First-principles data

- ordered Hf0.5Ti0.5O2 in Pc, no. 7: PBEsol0 computed band gap 5.13 eV [observed: Hf0.5Ti0.5O2 (orthorhombic, Pbcn): optical gap 3.42 eV (nanostructure, nanocrystalline sputtered film, allowed indirect transition, optical transmission)]
- InGa5N6 in P3m1, no. 156: r²SCAN computed band gap 1.03 eV
- ordered Zr0.125Ti0.875Si in Amm2, no. 38, (100) biaxial strain, ε = -2.4%: GGA-PBE computed band gap 0.00 eV
- InSb3STe2Se3 in Cm, no. 8: HSE03 computed band gap 0.32 eV
- Ni2HfSi2 in I4/mmm, no. 139, (100) biaxial strain, ε = +1%: GGA-PBEsol computed band gap 0.00 eV
- 15R-silicon carbide: GFN1-xTB (tight binding) computed band gap 2.30 eV [observed: band gap 3.0 eV (15R, indirect)]
- PtSTe in P-6m2, no. 187: SCAN computed band gap 0.00 eV
- BiSbS3 in Immm, no. 71, P = 2 GPa: LDA (remark: doubtful: it relaxed to a cell whose proportions differ from the given one's by over 8%) computed band gap 0.00 eV